Cd4ZnSeTe4 [I-4m2] (-1.5% biaxial strain in the (001) plane) was studied in PET-MAD-S 1.6 (machine-learned potential), where its lowest zone-center optical phonon frequency (negative if imaginary) equals 29.94 1/cm. Ti8Hg [I4/mmm] was studied in PBEsol, where its lowest zone-center optical phonon frequency (negative if imaginary) equals 100.8 1/cm. tetragonal Pb₃Si₁₁ [I-4m2] was studied in r2SCAN (remark: metallic, and in good metals electrons carry most of the heat; the lattice part leaves out scattering by electrons, so may be too high), where its lowest zone-center optical phonon frequency (negative if imaginary) equals 36.97 1/cm, its direction-averaged lattice contribution to the thermal conductivity at 300 K equals 22.80 W/(m·K), its 300 K lattice thermal conductivity (LTC) transverse to the c axis equals 30.51 W/(m·K) and its average κL at 300 K (isotopically pure) equals 23.59 W/(m·K). monoclinic AlBiSe [P2₁/m] was studied in HSE06+D3(BJ), where its lowest zone-center optical phonon frequency (negative if imaginary) equals 50.94 1/cm.